With r2SCAN, we obtain for LaMg₆Sn₆ (space group Immm) a formation enthalpy of -0.2 eV atom⁻¹.
Calculations on CaCm₂H₈ (space group Immm) with r2SCAN yield a density of states effective mass for electrons of 1.5 mₑ, an effective density of states for electrons at T = 300 K of 4.7e+19 per cm³, a gap to the next-higher conduction band in the same spin channel of 0.13 eV, a valence-band hole effective mass of 0.19 mₑ, a m*_DOS,h of 0.89 mₑ and a VB effective density of states at 300 K of 2.1e+19 per cm³.